Calculated properties

Q: What does HSE06 give for a Ga_Hf-Ga_Hf pair in ordered Hf0.5Zr0.5O2 (Pc) (an ordered alloy) (remark: the host may rearrange around Ga_Hf–Ga_Hf(+1); a lower state of Ga_Hf–Ga_Hf(+1) may be missing; the host may rearrange around Ga_Hf(+1))?
A: The complex binding energy (Fermi level at the host's own trapped hole's level, energy released on pairing) is 1.50 eV.

Q: What does r2SCAN+rVV10 give for the (0001) surface of Pd3P2S8 (P-3m1) (ending in S over P)?
A: The surface formation energy is 0.20 J m⁻².

Task: estimate the r2SCAN result for Cr in dilute solid solution in BaNi2Si (Pmmn) (remark: it replaces Si; with a chemical potential of -1.82 eV for the replaced atom).
Answer: solution energy relative to the elemental solute 0.90 eV

Q: What does r2SCAN+rVV10 give for the (100) surface of InPSe2S2 (C2) (ending in S over Se)?
A: The mean tensile surface stress (τ_11 + τ_22)/2 is -0.4 N/m.

Task: estimate the r2SCAN+rVV10 result for Fe2VS3 (P21/m).
Answer: layer thickness d (between outermost atomic centres) 3.10 angstrom, interlayer distance in the bulk crystal 5.79 angstrom and shortest interlayer contact 3.49 angstrom

Task: estimate the r2SCAN result for an AgCuHgGeS4(001) slab (I-4) (a half-occupied layer of AgCu termination above 2 S).
Answer: mean specific surface energy 0.45 J m⁻² and mean tensile surface stress τ (in-plane average) 0.0 N/m

Task: estimate the HSE06 result for the (0001) surface of HfNCl (R-3m) (ending in Cl over Hf, from the bulk band edges).
Answer: electron affinity 4.01 eV

Q: What does HSE06 give for a 6H-perovskite Ba3LaRu2O9(10-10) slab (a half-occupied layer of Ba2La2 termination above O, from the bulk band edges)?
A: The VBM depth below vacuum is 2.74 eV.

Q: What does r2SCAN give for the (001) surface of RuGa2 (Fddd) (ending in RuGa2 over RuGa2, from the bulk band edges)?
A: The electron affinity is 3.84 eV.

Q: What does r2SCAN give for a configurationally random alloy of SiSn (3.3% Sn) (Fd-3m)?
A: The cell volume per atom is 20.6 Å3/atom.

Q: What does r2SCAN give for the (100) surface of K2Be(SeO4)2·2H2O (P21/c) (ending in O over O and H, from the bulk band edges)?
A: The VBM depth below vacuum is 7.48 eV.

Q: What does r2SCAN+rVV10 give for a Ba6BiSe4(001) slab (Cmcm) (a half-occupied layer of BaBi termination above Ba)?
A: The electron work function is 2.66 eV.

Task: estimate the r2SCAN with HSE06 band edges result for the H_i defect in BaSrAg2Te2F2 (P4mm) (in the growth that favours it most).
Answer: formation energy (charge +1, Fermi level at VBM) 1.19 eV and formation energy (charge -1, Fermi level at VBM) 3.47 eV

Q: What does r2SCAN+rVV10 give for a C28H26Mn2N4O10(011) slab (P-1) (H (out of CH) termination above 2 H (out of C3H3O), 2 H, a half-occupied layer of C, C3HO (out of C3H3O), H, C (out of CH) and CHNO)?
A: The displacement of surface hydrogen atoms away from the middle of the slab is 0.01 angstrom.

Q: What does r2SCAN+rVV10 give for the (100) surface of Ga7AlSb8 (F-43m) (ending in half a plane of Ga over 4 Sb, from the bulk band edges)?
A: The electron affinity is 3.92 eV.

Task: estimate the HSE06 result for the (10-14) surface of ZnMn3O7 (R-3) (ending in O over O and Mn, from the bulk band edges).
Answer: VBM depth below vacuum 8.87 eV